Calculated properties

Task: estimate the HSE06 on r2SCAN geometries result for an H atom (neighbours In at 1.82 Å (which has 3 O), In at 2.04 Å (4 O); nearest O at 2.64 and 2.67 Å; H at 2.29 Å) at an O vacancy holding two H (charge 0; as two H on metals; the missing O was bonded to 3 In; nearest metals In at 2.2 Å, In at 2.3 Å, In at 2.4 Å, In at 3.2 Å and In at 3.2 Å) in amorphous form of In2O3 (remark: such values missed their lab check, which had only other elements; a learned potential made the glass).
Answer: quadrupole coupling C_Q of ²H 0.068 MHz and field-gradient asymmetry η 0.10

Task: estimate the LAK on r2SCAN geometries result for cubic SrTiO3 (Pm-3m) with H on 4.17% of the O sites (2.1×10²¹ cm⁻³) (periodic array of neutral dopants, at the undoped r2SCAN lattice, no spin-orbit coupling) (remark: the same calculation in HSE06 missed its lab check).
Answer: theoretical change in the band gap (undoped host with as many electrons in jellium) 0.181 eV, optical effective mass (undoped host with as many electrons in jellium) 0.824 m_e and unscreened plasma energy (undoped host with as many electrons in jellium) 1.87 eV

Q: What does rev-vdW-DF2 with spin-orbit coupling give for an untwisted (0°) bilayer of CdCl2 atop SnSe2 with the stacking sequence AbC AbC (sites lettered from the bottom, anions in capitals, strained to a common lattice) (remark: not checked against measurements)?
A: The valence band maximum relative to the vacuum above (at Γ) is -6.016 eV, the share of the valence band maximum on layer 1 from the bottom is 100 %, the share of the valence band maximum on layer 2 from the bottom is 0.00 %, the conduction band minimum relative to the vacuum above (at M) is -5.352 eV, the share of the conduction band minimum on layer 1 from the bottom is 98 % and the share of the conduction band minimum on layer 2 from the bottom is 2 %.

Task: estimate the binary-encounter-Bethe (BEB) theory on Hartree-Fock orbitals with an ωB97M-V threshold result for gaseous AsH(OH) (name: hydrido(hydroxo)arsenic) (remark: this method missed its lab check).
Answer: peak total electron-impact ionization cross section 5.94 Å²

Q: What does DD-r2SCAN give for the Rh_Mg defect in magnesia (net spin 1 μB at charge +2 and 0 μB at charge +1)?
A: The transition level above valence band (+2/+1) is 1.55 eV and the transition level below conduction band (+2/+1) is 7.07 eV.

Q: What does rev-vdW-DF2 give for an ordered monolayer of the phosphonic acid C11H23O3P (R-PO(OH)2 → RPO3H* + H*, R = undec-10-enyl, H* on a surface anion) on clean anatase TiO2(101) surface (5.17 molecules per nm², 2 per cell) (remark: this kind of calculation missed its lab check; such tilts were far too large; protons moved, so the layer isn't quite the equation's product)?
A: The mean tilt of the tails from the surface normal is 20.5 degrees.

Task: estimate the r2SCAN+rVV10 result for the reaction N-H* + Si3H8 → N-SiH2(SiH3)* + SiH4 (first ligand exchange) on β-Si3N4(0001) with 6.0 NH2 and 6.0 NH per nm² (1.50 nm² cell) (remark: the saddle covers only part of the step).
Answer: H-Si distance at the transition state (a bond that the reaction forms) 2.11 Å, Si-N distance at the transition state (a bond that the reaction forms) 1.80 Å, N-H distance at the transition state (a bond that the reaction breaks) 1.18 Å, Si-Si distance at the transition state (a bond that the reaction breaks) 3.57 Å and lower bound on the transition state's imaginary frequency 434 cm-1

Q: What does HSE06 give for the Ir_Ba defect in rhombohedral barium titanium oxide in #160 (with the pure elements as reservoirs) (remark: a hybrid suits this metal reservoir poorly; not checked against measurements)?
A: The formation energy with Fermi level in mid gap is 7.81 eV, the most stable charge with Fermi level in mid gap is 1 e, the formation energy with Fermi level at valence band top (charge +5) is 1.48 eV, the formation energy with Fermi level at valence band top (charge +4) is 2.09 eV, the formation energy with Fermi level at valence band top (charge +3) is 3.23 eV and the formation energy with Fermi level at valence band top (charge +2) is 4.46 eV.